Computed values

Calculations on a native N interstitial in wurtzite AlN (charge 0, spin 1/2, about Cs symmetry, nucleus: Al with 4 N at 1.84 to 1.87 Å, 1.84 Å from the atom with the most spin) with PBEsol on HSE06 geometries (remark: the isotropic part lacks core polarization) yield a ²⁷Al isotropic hyperfine coupling constant of -17.4 MHz and an axial part b of the aluminum-27 hyperfine interaction (A∥ = A_iso + 2b) of -0.75 MHz.
Calculations on a missing Al atom in corundum (Al₂O₃) (charge -1, spin 1, about C1 symmetry, nucleus: Al with 6 O at 1.84 to 1.99 Å, 1.87 Å from the atom with the most spin, mean of 2 alike) with HSE06 (remark: the isotropic part lacks core polarization) yield a ²⁷Al isotropic hyperfine coupling constant of -9.90 MHz and an axial part b of the aluminum-27 hyperfine interaction (A∥ = A_iso + 2b) of 0.65 MHz.